Computed values

Within rev-vdW-DF2, Ti(CH3C(CH3)O) adsorbed on Si/Ti-terminated C54-TiSi2(131) (axes a < b < c) is found to have a closest Ti(ads)–Si(surf) contact of 2.52 angstrom, a shortest Ti-Ti bond length at the adsorbate/surface interface of 2.74 angstrom, a closest O(ads)–Ti(surf) contact of 1.89 angstrom, a d_Ti–C of the adsorbed species of 2.10 angstrom, a d(C–C) in the adsorbate of 1.51 angstrom and a d_Ti–O of the adsorbed species of 2.06 angstrom. Ti(C6H6) on the mixed silicon/titanium-terminated Ti5Si3 (0001) surface was studied in rev-vdW-DF2 (remark: the program warned about an electronic state), where its closest Ti(ads)–Si(surf) contact equals 2.51 angstrom, its shortest Ti-Ti bond length at the adsorbate/surface interface equals 2.59 angstrom, its closest C(ads)–Ti(surf) contact equals 2.24 angstrom, its largest Ti-C bond length inside the adsorbate equals 2.67 angstrom and its longest intra-adsorbate C-C bond length equals 1.55 angstrom.